First-principles data

At the GGA-PBEsol level, a random distribution of Nb on the Ti sublattice of orthorhombic titanium disilicide [Fddd, no. 70] (6.2 per 100 lattice sites, or 19% of the Ti sites) shows a typical Nb–Nb nearest-neighbor distance of 4.20 Å, a typical interatomic distance from niobium to the closest titanium atom of 3.18 Å, a typical interatomic distance from niobium to the closest silicon atom of 2.57 Å, a typical Ti–Ti nearest-neighbor distance of 3.19 Å, a typical interatomic distance from titanium to the closest silicon atom of 2.53 Å and a typical Si–Si nearest-neighbor distance of 2.51 Å.